r2SCAN run on Gd2HfB4 (C2/m) finished: calculated band gap = 0.00 eV
r2SCAN run on CuAgAu₂(101) (No. 123) finished: surface energy per unit area = 1.12 J/m²